Calculated properties

Task: estimate the HSE06 result for O incorporated on the N sublattice adjacent to Si incorporated on the Al sublattice (O_N–Si_Al) in aluminum nitride (AlN) (charge -1, spin 1/2, about Cs symmetry, nucleus: Al with 4 N at 1.87 to 1.91 Å, 5.13 Å from the atom with the most spin, mean of 2 alike) (remark: the isotropic part lacks core polarization).
Answer: principal ²⁷Al hyperfine coupling of smallest magnitude 18.6 MHz, intermediate-magnitude principal component of A(²⁷Al) 18.7 MHz and aluminum-27 A-tensor principal value with the largest magnitude 21.3 MHz

Task: estimate the HSE06 result for a Pt interstitial (Ptᵢ) in α-alumina (charge -1, spin 1/2, about C1 symmetry, nucleus: Al with 5 O at 1.84 to 1.94 Å, 2.29 Å from the atom with the most spin) (remark: this charge is never the stable one; the isotropic part lacks core polarization).
Answer: principal ²⁷Al hyperfine coupling of smallest magnitude 168 MHz, intermediate-magnitude principal component of A(²⁷Al) 169 MHz and aluminum-27 A-tensor principal value with the largest magnitude 198 MHz